In$_{x}$Al$_{1-x}$As (x = 0.1875)–In$_{x}$Al$_{1-x}$As (x = 0.4375) heterointerface, (110) orientation, at the in-plane lattice constant of InP; HSE06 with spin–orbit coupling; conduction band step from the first layer to the second layer: -0.234 eV; valence band step from the second layer to the first layer: -0.053 eV; computed energy gap of the first layer: 1.784 eV; computed energy gap of the second layer: 1.497 eV
SrZn$_{2}$P$_{2}$(10-11) [P-3m1] contacted by Cu$_{3}$Al(001) [Pmmn]; r²SCAN+rVV10 with HSE06 band edges (remark: this method failed a lab check: a barrier's change between two metals on one substrate); electron barrier height: 1.00 eV; hole barrier height: 0.45 eV
Ag$_{3}$Sn(100) [Pmmn] on a HfO$_{2}$(101) [P4$_{2}$/nmc] substrate; r²SCAN+rVV10 (remark: this method failed a lab check: work of separation); work of separation: 0.70 J m⁻²
V$_{3}$Sn(100) [Pm-3n] on an YMg(100) [Pm-3m] substrate; r²SCAN+rVV10; work of separation: 2.66 J m⁻²; d$_{min}$ (film–substrate): 2.65 Å; interfacial contact potential: 0.63 eV
InP(110) [F-43m]/BaTiF$_{6}$(01-12) [R-3m] heterostructure; r²SCAN+rVV10 with HSE06 band edges; valence band step from the substrate to the film: 5.31 eV; conduction band step from the substrate to the film: 0.05 eV
In(101) [I4/mmm] on a ZrIr$_{3}$(111) [Pm-3m] substrate; r²SCAN+rVV10; work of separation: 2.91 J m⁻²; d$_{min}$ (film–substrate): 2.76 Å; interfacial contact potential: -0.82 eV
Ni(111)/Li$_{2}$CO$_{3}$(001); r²SCAN+rVV10; interfacial separation: 2.48 Å
LaPd5 on diamond(110); r2SCAN; interface energy: 4.27 J m⁻²
Nb(110) [Im-3m] on a TiCoSb(110) [F-43m] substrate; r²SCAN+rVV10 (remark: this method failed a lab check: work of separation); work of separation: 3.61 J m⁻²
Rh(111) on CdF2(111) (fluorite structure); r²SCAN+rVV10; interfacial separation: 2.14 Å
P(010) [Cmce]/LuNbO$_{4}$(110) [C2/c] heterostructure; r²SCAN+rVV10 with HSE06 band edges; valence band step from the substrate to the film: 1.86 eV; conduction band step from the substrate to the film: -2.95 eV
Ba$_{x}$Sr$_{1-x}$ZrO$_{3}$ (x = 0.5)–BaSn$_{x}$Ti$_{1-x}$O$_{3}$ (x = 0.25) heterointerface, (001) orientation, at the in-plane lattice constant of PbZr$_{0.5}$Sn$_{0.5}$O$_{3}$; a dielectric-dependent hybrid with spin–orbit coupling (remark: this method failed a lab check: barrier for electrons); conduction band step from the first layer to the second layer: -1.599 eV